{"compound": "NbCr2Se6", "space_group": "C2/m", "system": "neutral boron interstitial defect, 27-atom cell, chemical potentials of the pure elements", "method": "rVV10", "defect formation enthalpy ΔHf [eV]": 1.4}
{"compound": "Ge7Si5", "space_group": "Pm", "system": "neutral vacant silicon site (site 2 of 5), 24-atom cell, Si-rich growth conditions", "method": "HSE06", "remark": "doubtful: it includes the strain energy of another functional's geometry", "defect formation enthalpy ΔHf [eV]": 3.3}
{"compound": "NbW6Mo", "space_group": "P4/mmm", "system": "neutral W vacancy (site 3 of 3), 32-atom cell, from the pure elements", "method": "PBEsol", "defect formation enthalpy ΔHf [eV]": 3.7}
{"compound": "PdNb2S6", "space_group": "C2/m", "system": "neutral vacant sulfur site (site 1 of 3), 27-atom cell, chemical potentials of the pure elements", "method": "r2SCAN+rVV10", "defect formation enthalpy ΔHf [eV]": 2.6}
{"compound": "Sn3GeSi2N8", "space_group": "R3m", "system": "neutral vacant nitrogen site (next to 1 Ge), 28-atom cell, chemical potentials of the pure elements", "method": "HSE06", "remark": "doubtful: it includes the strain energy of another functional's geometry", "defect formation enthalpy ΔHf [eV]": 2.2}
{"compound": "SrGa2Te4", "space_group": "Cccm", "system": "neutral vacant tellurium site (site 1 of 2), 28-atom cell, chemical potentials of the pure elements", "method": "rev-vdW-DF2", "remark": "doubtful: it includes the strain energy of another functional's geometry", "defect formation enthalpy ΔHf [eV]": 1.8}
{"compound": "HfZr2V2N5", "space_group": "R-3m", "system": "neutral hafnium on the zirconium site, 40-atom cell, chemical potentials of the pure elements", "method": "r2SCAN", "remark": "doubtful: the cells may be in different spin or electronic states, so their differences needn't come from the stated change", "defect formation enthalpy ΔHf [eV]": -1.9}
{"compound": "FrOsF6", "space_group": "R-3", "system": "neutral F vacancy, 24-atom cell, from the pure elements", "method": "r2SCAN", "remark": "doubtful: it includes the strain energy of another functional's geometry", "defect formation enthalpy ΔHf [eV]": 4.8}
{"compound": "BaIn4Ga3", "space_group": "P4/mmm", "system": "neutral gallium on the indium site, 32-atom cell, chemical potentials of the pure elements", "method": "r2SCAN+D4+SOC", "remark": "doubtful: it includes the strain energy of another functional's geometry", "defect formation enthalpy ΔHf [eV]": 0.1}
{"compound": "RhPdCuAl", "space_group": "F-43m", "system": "neutral vacant rhodium site, 32-atom cell, chemical potentials of the pure elements", "method": "r2SCAN", "defect formation enthalpy ΔHf [eV]": 1.5}
{"compound": "In4Al3As4Sb3", "space_group": "Imm2", "system": "neutral vacant indium site (site 3 of 4), 28-atom cell, chemical potentials of the pure elements", "method": "PBEsol", "remark": "doubtful", "defect formation enthalpy ΔHf [eV]": 3.2}
{"compound": "MgWRh6", "space_group": "P4/mmm", "system": "neutral tungsten on the rhodium site (site 1 of 2), 32-atom cell, chemical potentials of the pure elements", "method": "MACE-MPA-0 (machine-learned potential)", "defect formation enthalpy ΔHf [eV]": 0.6}
{"compound": "Zr3IrN", "space_group": "Cmcm", "system": "neutral boron interstitial defect, 30-atom cell, chemical potentials of the pure elements", "method": "MS0", "remark": "doubtful: it includes the strain energy of another functional's geometry", "defect formation enthalpy ΔHf [eV]": 0.4}
{"compound": "ScPd", "space_group": "Pm-3m", "system": "neutral vacant palladium site, 32-atom cell, Sc-rich growth conditions", "method": "MACE-MPA-0 (machine-learned potential)", "defect formation enthalpy ΔHf [eV]": 0.4}
{"compound": "Y2TaNbSi2", "space_group": "P-4m2", "system": "neutral niobium self-interstitial, 24-atom cell, chemical potentials of the pure elements", "method": "r2SCAN+SOC", "remark": "doubtful: it includes the strain energy of another functional's geometry", "defect formation enthalpy ΔHf [eV]": 4.4}
{"compound": "CuPbAsS3", "space_group": "Pmn21", "system": "neutral As vacancy (site 2 of 2), 24-atom cell, from the pure elements", "method": "SCAN+rVV10", "remark": "doubtful: it includes the strain energy of another functional's geometry", "defect formation enthalpy ΔHf [eV]": 2.7}